Simulation summary

When C8H6F3IO6S (space group P-1, triclinic) is calculated with r2SCAN+rVV10, the abs(C_Q) for I is 2315 MHz and the highest I NQR frequency is 644 MHz.